{"compound": "Y2MgNi2", "space_group": "P4/mbm", "system": "(110) surface", "method": "RPBE", "remark": "on (110), next to Ni and Y", "barrier to splitting adsorbed N2 in RPBE [eV]": 1.37, "transition-state energy for splitting N2 in RPBE [eV]": 0.11, "energy of N2's fragments side by side in RPBE [eV]": -1.84}